{"compound": "hexagonal gallium nitride", "system": "Sc_Ga–Ca_Ga pair, charge 0, spin 1/2, about C1 symmetry, nucleus: Ga with 4 N at 1.92 to 1.96 Å, 1.96 Å from the atom with the most spin, the lower in isotropic coupling's size of 2 such", "method": "HSE06", "remark": "the isotropic part lacks core polarization", "smallest-magnitude principal value of the ⁶⁹Ga hyperfine tensor [MHz]": -92.8, "middle principal value of A(⁶⁹Ga) by magnitude [MHz]": -95.6, "⁶⁹Ga principal hyperfine coupling constant (largest in magnitude) [MHz]": -97.7}